{"compound": "zinc-blende GaP", "space_group": "F-43m", "system": "Cd on Ga's site next to O on P's site, charge -1, spin 1/2, about C3v symmetry, nucleus: O with 3 Ga at 2.05 Å and 1 Cd at 2.43 Å, part of the defect, 2.05 Å from the atom with the most spin", "method": "HSE", "remark": "this charge is never the stable one; probably depends on the cell's size", "net p spin on the atom (in its PAW sphere) [electrons]": -0.024}
{"compound": "HfSiO4", "space_group": "I41/amd", "system": "Ti on Hf's site next to a vacancy of Si, charge -3, spin 1/2, about Cs symmetry, nucleus: O with 2 Hf at 1.92 to 1.97 Å, 2.6 Å from the atom with the most spin", "method": "HSE", "net p spin on the atom (in its PAW sphere) [electrons]": 0.015}
{"compound": "wurtzite AlN", "space_group": "P63mc", "system": "Ti on Al's site next to Zr on Al's site, charge 0, spin 1, about Cs symmetry, nucleus: N with 3 Al at 1.88 to 1.92 Å, 1 Ti at 2.04 Å and 1 Zr at 2.70 Å, 2.04 Å from the atom with the most spin", "method": "HSE", "remark": "the ground state is unsure", "net p spin on the atom (in its PAW sphere) [electrons]": -0.001}
{"compound": "beta-Si3N4", "system": "Hf(Si)–Si(N) pair, charge -2, spin 1/2, on the N site with 3 Si at a mean 1.74 Å, about C1 symmetry, nucleus: N with 3 Si at 1.70 to 1.81 Å, 4.16 Å from the atom with the most spin", "method": "HSE", "net p spin on the atom (in its PAW sphere) [electrons]": 0.026}